Task: estimate the PBEsol + Landauer transport result for the hcp Ru(10-10) / 6.9 O atoms per nm² / hcp Ru(10-10) junction (listed from the bottom up, close-packed rows parallel) (remark: the same calculation in r2SCAN missed its lab check on sharp joins of pure metals; an idealized interface).
Answer: RA 0.695 fΩ m², mean electron reflection probability 49.5 % and Landauer conductance per unit cross-sectional area 0.7116 ×10¹⁵ S/m²

Task: estimate the HSE06 + Boltzmann transport with a constant mean free path result for Al9Co2Sr (space group P6/mmm) (geometry optimized at the r²SCAN level) (remark: not checked against measurements).
Answer: transverse ordinary magnetoresistance Δρ/ρ0 (three-axis mean, B × mean free path = 100 T·nm) 0.79 %, transverse ordinary magnetoresistance Δρ/ρ0 (three-axis mean, B × mean free path = 1000 T·nm) 23 %, relative resistivity change from orbital motion in a longitudinal magnetic field, averaged over three axes at Bℓ = 100 T nm 0.27 % and relative resistivity change from orbital motion in a longitudinal magnetic field, averaged over three axes at Bℓ = 1000 T nm 7.2 %

Task: estimate the transition-state theory on rev-vdW-DF2//r2SCAN+rVV10 result for AlCl3 adsorbed on a full inhibitor layer of aniline (bound by aniline → C6H6N* + ½ H2; 2.0 per nm²) on bare W(110) (1.48 nm² cell) (remark: not checked against measurements; with estimated vibrations).
Answer: activation energy for molecular desorption from the Arrhenius equation at 250 °C 2.41 eV, decadic logarithm of the molecular desorption rate constant in s⁻¹ at 150 °C -12.0, decadic logarithm of the molecular desorption rate constant in s⁻¹ at 250 °C -6.5 and decadic logarithm of the molecular desorption rate constant in s⁻¹ at 350 °C -2.8

Q: What does HSE06 on r2SCAN geometries give for the P-4m2 phase of Si3Ge in which aluminum substitutes for 4.17% of the silicon atoms (1.5×10²¹ dopants per cm³) (ordered alloy, periodic array of neutral dopants, site beside 2 Si and 2 Ge, at the undoped r2SCAN lattice, site symmetry mm2, no spin-orbit coupling) (remark: this method missed its lab check; another form is close in energy, and other methods may prefer it)?
A: The calculated hole-induced band gap change in the pristine host (jellium model, equal carrier density) is -0.002 eV, the m*h,opt of the undoped host at matched carrier density with jellium compensation is 0.374 m_0 and the unscreened Drude plasma frequency of the pure host with equivalent jellium-compensated hole doping is 2.36 eV.